First-principles data

Hf<sub>3</sub>Ni<sub>2</sub>Si<sub>3</sub>Ge (No. 8) by r²SCAN+rVV10 → formation enthalpy -0.8 eV atom⁻¹